Computed values

## Sn2SSe [Pmn21], (100) surface, 8.2 Å film
PBEsol results
surface energy: 0.40 J/m²

## tetragonal rutile SnO2, (110) face, slab thickness = 13.5 Å
RPBE results
remark: doubtful: it includes the strain energy of another functional's geometry
surface energy: 0.77 J/m²

## MgGeN2 [R-3m], (11-20) face, slab thickness = 4.4 Å
PET-OMat-S (machine-learned potential) results
surface energy: 2.13 J/m²

## B2 AlCo, (110) face, slab thickness = 10.1 Å
PBEsol results
remark: doubtful: it includes the strain energy of another functional's geometry
surface energy: 2.56 J/m²

## Al3PAs2 [I-4m2], (100) face, slab thickness = 9.9 Å
LDA results
surface energy: 0.96 J/m²

## Al4ZnPt [I422], (100) face, slab thickness = 6.1 Å
PBE results
remark: doubtful: it includes the strain energy of another functional's geometry
surface energy: 1.00 J/m²

## β-Ge3N4, (0001) face, slab thickness = 6.2 Å
PET-OMat-S (machine-learned potential) results
surface energy: 1.88 J/m²

## In2AsSb [P3m1], (11-20) surface, 4.5 Å film
SevenNet-l3i5 (machine-learned potential) results
surface energy: 0.28 J/m²

## WAs2 [C2/m], (100) face, slab thickness = 7.9 Å
MACE-MPA-0 (machine-learned potential) results
surface energy: 1.26 J/m²

## rhombohedral Bi, (11-20) face, slab thickness = 6.9 Å
PBE results
surface energy: 0.37 J/m²
expt.: Bi (phase not stated): mean surface energy 0.501 J/m² (509 to 518 K)

## ordered Sc0.5In0.5N [P3m1], (11-20) face, slab thickness = 5.3 Å
r²SCAN+D3(BJ)-ATM results
surface energy: 1.80 J/m²

## ordered In0.5Al0.5N [R3m], (11-20) face, slab thickness = 5.0 Å
r2SCAN results
surface energy: 1.76 J/m²

## breithauptite (NiSb) [P63/mmc], (11-20) surface, 7.8 Å film
r²SCAN+rVV10 results
remark: doubtful: it includes the strain energy of another functional's geometry
surface energy: 1.26 J/m²

## alpha-VSr2O4, (001) face, slab thickness = 12.6 Å
PBE results
remark: doubtful: it includes the strain energy of another functional's geometry
surface energy: 0.58 J/m²

## rock-salt ScN [Fm-3m], (001) surface, 9.0 Å film
BLYP results
surface energy: 0.97 J/m²

## Al2GaPAs2 [P3m1], (11-20) face, slab thickness = 7.9 Å
PBE results
remark: doubtful: it includes the strain energy of another functional's geometry
surface energy: 0.69 J/m²